First-principles data

Q: What does PBEsol+DMFT give for AgCo4 in I4/m (-1.5% biaxial strain in the (001) plane)?
A: The theoretical VBM–CBM gap is 0.00 eV.